DFT results

[PBEsol] triclinic Pb₇S₅Se₂(100) surface (P1̄), 8.2 Å film: theoretical smallest direct gap = 1.039 eV
[HSE06] monoclinic LaScGe₂O₇ (C2), neutral oxygen self-interstitial, 33-atom cell: largest shift of a host atom = 0.354 Å
[SevenNet-l3i5 (machine-learned potential)] tetragonal UAsS(100) surface (P4/nmm), 7.6 Å film: surface energy = 1.03 J/m2
[PBEsol] tetragonal Rb₂MgMnF₆ (P4/mmm), zinc substitutional on magnesium, 1 in 4 (remark: not the ground state): net spin moment of the cell = 20 μB, largest spin moment on one atom = 4.320 μB